{"compound": "a C vacancy near the interface of SiO2 on the polar faces of 4H-SiC (model 3)", "system": "0.7 Å into the 4H-SiC from interface 2, the C face, (000-1), of 4H-SiC against SiO2, at a site bonded to 4 Si", "method": "TASK", "remark": "one site in one model; a metastable level in HSE06; the same calculation in HSE06 missed its lab check", "(-1/-2) charge transition level above the VBM of 4H-SiC [eV]": 2.72}